Simulation summary

1. Al2SeS, sheet, +6% biaxial strain in its plane: revPBE VBM depth below vacuum 5.46 eV
2. Mg₂SSe (space group No. 160): PBEsol+U electron effective mass 0.22 m0
3. TiO2 (space group Pnma): GFN1-xTB (tight binding) (remark: doubtful: it relaxed to a cell whose proportions differ from the given one's by over 8%) lowest ω_opt(Γ) (< 0 if imaginary) 17.03 1/cm
4. GaTe, two-dimensional crystal: PBE VBM depth below vacuum 5.31 eV